Calculated properties

When As incorporated on the S sublattice (As_S) (next to 2 Ac, 1 La and 3 Rb) in Rb2AcLaS4 (space group P2/m, No. 10) (1 out of 16) is calculated with r2SCAN meta-GGA (remark: doubtful), the largest spin moment on one atom is 0.604 μB. When BaSrAu4 (100) (space group Immm, No. 71) (thickness t = 7.1 Å) is calculated with r2SCAN meta-GGA, the mean distance to the nearest neighbour is 2.935 Å, the distance between the film's outermost nuclei is 4.747 Å and the shortest distance between two atoms is 2.736 Å. We ran PET-OMat-S (machine-learned potential) on neutral interstitial Al (Al_i) in In2AlTe4 (space group I-42m, No. 121) (28-atom simulation cell, with respect to the elemental phases) and found that its formation energy is 1.21 eV. We ran r2SCAN meta-GGA on a (110)-cut slab of Au2AgZn (film thickness ~10 Å) (remark: doubtful) and found that its work function is 4.55 eV. When a neutral Ag vacancy in CaLaAgSe3 (space group P21/m) (24-atom cell, from the pure elements) is calculated with DFT (PBEsol), the formation energy is 0.95 eV. We ran HSE06 hybrid DFT on Y3RhIn2Al3 (10-10) (space group P-62m, No. 189) (thickness t = 6.2 Å) (remark: doubtful: it includes the strain energy of another functional's geometry) and found that its surface energy is 1.25 J/m2. We ran rVV10 on a two-dimensional structure of InSbTe3 (space group Pnma, No. 62) (number of layers: 1) and found that its calculated band gap is 0.67 eV. When BaSi2 (010) (space group C2/m, No. 12) (thickness t = 6.3 Å) is calculated with MS1, the density of states within about 0.2 eV of the Fermi level is 0.172 states/eV per atom. We ran DFT (PBEsol) on MgHg2Se3 (space group Cm) and found that its volume is 28.0 Å³/atom. When Sn incorporated on the Si sublattice (Sn_Si) in YAu2Si2 (space group I4/mmm, No. 139) (1 out of 10) is calculated with r2SCAN meta-GGA, the substitution energy is 0.60 eV. We ran DFT (PBEsol) on HfGaAlTl (space group F222, No. 22) and found that its volume is 18.7 Å³/atom. We ran AM05 on Ag incorporated on the Cu sublattice (Ag_Cu) in CuBC4N4 (space group P-43m, No. 215) (1 out of 4) (remark: doubtful: it includes the strain energy of another functional's geometry) and found that its substitution energy is 0.95 eV. We ran HISS on Ba2Pt6SiAs (11-20) (space group R-3m, No. 166) (thickness t = 13.4 Å) and found that its work function is 4.22 eV. When Zr4Pd2BiSb5 (space group I-42m, No. 121) is calculated with PET-OMat-S (machine-learned potential), the transverse speed of sound in a polycrystal is 1.867 km/s and the elastic Debye temperature is 219.7 K. We ran MACE-MPA-0 (machine-learned potential) on a neutral Mg-site vacancy (V_Mg) (next to 3 Se and 1 Te) in MgCd3Se2Te2 (space group P3m1, No. 156) (48-atom simulation cell, with respect to the elemental phases) and found that its formation energy is 2.80 eV. When Bi incorporated on the Se sublattice (Bi_Se) in a sheet of InGaSeTe (1 out of 9) is calculated with DFT (PBEsol) (remark: doubtful), the work function is 5.40 eV.